Calculated properties

crystal  case  theory  remark  result
pre-reactive complex in the gas-phase reaction of ScBr3 with CH3C(O)OH forming Sc(CH3C(O)O)Br2 and HBr  calculated as a singlet  ωB97X-D3(BJ)  -  ΔS with respect to the free reactants at 298 K and 1 bar -160.6 J/(mol K); Hirshfeld partial charge summed over the first reactant's atoms -0.26 e
isolated Ag adatom on the bare RuO2(110) surface  not reacted with the substrate  PBEsol  the same calculation in r2SCAN+rVV10 missed its lab check; the slab's magnetism may be an artefact  Eb = E_slab + E_atom − E_slab+atom 1.64 eV